First-principles data

With rev-vdW-DF2, we obtain for the band of the antisymmetric deformation of CH3 bonded to Ge (2 modes per cell) at the reacting site after the step SiH3CH3(g) → SiH3* + CH3* (at the two atoms of one dimer (bare Ge and bare Ge)) on Si(001)-(2×1) surface terminated with hydrogen except at the reaction site (supercell cross-section 2.4 nm²) (remark: not checked against measurements; the product may have lower forms) a per-cell infrared absorption intensity for light polarized normal to the surface of 0.8 km/mol.
With PBEsol, we obtain for the band of the antisymmetric C-H stretch of CH3 bonded to N (the lower in wavenumber of 2 such; 6 modes per cell) at the reacting site after the step Ge-O-H* + Hf(NMe2)4 → Ge-O-Hf(NMe2)3* + HNMe2 (earlier: GeCl4 binds at O-H and loses Cl as HCl, then H2O replaces the grafted group's Cl with OH, releasing HCl (three times)) on hydroxylated α-cristobalite SiO₂(101) (single silanols, 4.9 OH/nm²) (supercell cross-section 1.6 nm²) (remark: not checked against measurements; the product may have lower forms; rough, from few k-points) a total in-plane IR intensity per cell (both components added) of 100 km/mol.
With r2SCAN+rVV10, we obtain for the band of the skeletal bend at S bonded to C and three O (mixed with the bend of OH bonded to two Hf; the higher in wavenumber of 2 such; 4 modes per cell) at the reacting site after the step OH* + MeSO3H → O3SMe* + H2O on hydroxylated monoclinic HfO2(-111), with 2.3 terminal OH and 2.3 bridging OH per nm² (1.3 nm² cell) (remark: not checked against measurements; the product may have lower forms) a per-cell infrared absorption intensity for light polarized normal to the surface of 53 km/mol.
With rev-vdW-DF2, we obtain for the band of the skeletal bend at C bonded to O and Ru (mixed with the antisymmetric Ru-C stretch of C bonded to O and Ru; skeletal bend at Ru bonded to six C and N; the lower in wavenumber of 2 such; one mode per cell) at the reacting site after the step Ru(chd)(CO)3 → Ru(chd)(CO)2* + CO (chd = 1,3-cyclohexadiene) on β-Si₃N₄(0001) with surface densities of 6.0 nm⁻² for NH₂ and 6.0 nm⁻² for NH (supercell cross-section 1.5 nm²) (remark: not checked against measurements; the product may have lower forms) a per-cell infrared absorption intensity for light polarized normal to the surface of 0.0 km/mol.
With r2SCAN+rVV10, we obtain for the band of the antisymmetric Si-C stretch of CH3 bonded to Si (mixed with the rock of CH3 bonded to Si; 2 modes per cell) at the reacting site after the step SiMe3(NMe2) → SiMe3* + NMe2* on clean α-Al₂O₃(0001) surface (supercell cross-section 1.4 nm²) (remark: not checked against measurements; other bonds also changed, which the equation doesn't show; the product may have lower forms) a per-cell infrared absorption intensity for light polarized normal to the surface of 9.0 km/mol.
With PBEsol, we obtain for the band of the bend of OH bonded to Ga and In (the higher in wavenumber of 2 such; one mode per cell) at the reacting site before the step O-GaMe2* + H2O → O-GaMe(OH)* + CH4 (earlier: GaMe3 binds at O-H and loses Me as CH4) on amorphous InGaZnO4 with 6.9 OH per nm² (1.2 nm² cell) (remark: not checked against measurements; one small patch, and a learned potential made the glass; noisy force constants) a per-cell infrared absorption intensity for light polarized normal to the surface of 7.6 km/mol.
With r2SCAN+rVV10, we obtain for the band of the C-H stretch of CH3 bonded to C (the highest in wavenumber of 3 such; 2 modes per cell) at the reacting site after the step Cu(acac)2 → Cu(acac)* + acac* on bare Ru(0001) (1.0 nm² cell) (remark: not checked against measurements; the product may have lower forms) a per-cell infrared absorption intensity for light polarized normal to the surface of 9.6 km/mol.